First-principles data

r²SCAN predicts that K1 Mg1 N2 Sc1 (P4̄m2, #115) has a cell parameter a of 3.911 Å and a lattice parameter c of 6.252 Å. r2SCAN+D3(BJ) gives an In-on-Sn substitution in tetragonal SnO (6.25% In) a cell parameter a of 3.779 Å, a lattice parameter c of 4.740 Å, an average bond length at the dopant site (4 nearest neighbors) of 2.324 Å and a ΔV_atom/V_atom of -1.783 %.